First-principles data

When a tetragonal Fe2La2O3S2(100) slab in #139 (film 5.9 angstroms in thickness) is calculated with GGA-PBEsol, the near-Fermi-level density of states (DOS, window half-width ≈ 0.2 eV) is 0.457 states/eV per atom, the spin polarization near EF is -77.05 % and the largest local spin magnetic moment μ_spin is 3.136 μB. When Ge substituting for Al (site 3 of 4) in Al2PAs in R3 (1 in 16) is calculated with r²SCAN, the substitutional energy is 1.57 eV. We ran r²SCAN on the (0001) surface of Mg2PdAl in P63/mmc (12.9 Å film) and found that its average distance from each atom to its closest neighbor is 2.689 Å, its separation of the film's two opposite outermost atomic planes is 11.38 Å and its closest atom–atom distance is 2.533 Å. We ran r²SCAN on tetragonal GaFe4Ti3 in #123 (remark: doubtful: it includes the strain energy of another functional's geometry) and found that its formation energy from the elements is -0.18 eV/atom. We ran MS0 on a neutral Sn vacancy in ZrRuFeSn in F-43m (32-atom cell, from the pure elements) (remark: doubtful: it includes the strain energy of another functional's geometry) and found that its E_form is 5.61 eV. When Au_Pd in monoclinic Al8Pd4Sr in #12 (1 out of 8) is calculated with r²SCAN, the length of lattice vector a is 10.45 Å, the cell length b is 8.929 Å, the cell length c is 5.426 Å, the average distance from the dopant site to its 10 nearest neighbors is 2.736 Å and the ΔV_atom/V_atom is 0.774 %. When tetragonal PdZrHfMg in #99 is calculated with PET-OMAD-S (machine-learned potential), the Hill-averaged shear modulus GH is 35.98 GPa, the Hill-averaged Young's modulus is 94.25 GPa, the C11 is 145.1 GPa, the C12 is 63.30 GPa, the C13 is 74.50 GPa and the C33 is 77.24 GPa. We ran r²SCAN on a neutral Ti vacancy (site 1 of 2) in Ti4V3C2N5 in P-1 (28-atom cell) and found that its near-Fermi-level density of states (DOS, window half-width ≈ 0.4 eV) is 0.404 states/eV per atom.